DFT results

| compound | space group | case | theory | remark | result |
|---|---|---|---|---|---|
| ordered W0.5Mo0.5Se2 | P-6m2, #187 | - | PBE+D3(BJ) | - | atomic volume 20 A^3/atom |
| cubic tricobalt tetroxide | - | shear strain of +1.8% between the [001] and [110] directions | MACE-MPA-0 (machine-learned potential) | - | strain energy per atom 0.576 meV per atom; shear component of the stress tensor 1.012 GPa |
| MoNb2W2 | I4/mmm, #139 | +4.5% (001) biaxial strain | LDA (VWN) | - | N(E) within ~0.2 eV of E_F 0.596 states/eV per atom |
| AgAuLi2Sn2 | P-6m2, #187 | -1% (0001) biaxial strain | LDA | - | atomic volume 18 A^3/atom |
| N3TaTi2 | P-6m2, #187 | - | r2SCAN | doubtful | atomic volume 10 A^3/atom |
| ordered PbSe0.75Te0.25 | C2/m, #12 | - | PET-MAD-S 1.6 (machine-learned potential) | - | atomic volume 31 A^3/atom |
| HfNbO4 | C2/m | - | PBEsol | doubtful: it includes the strain energy of another functional's geometry | ΔH_f -3.0 eV atom⁻¹ |
| Al2SiGeO7 | Cm | - | AM05 | - | calculated min. direct gap 3.736 eV |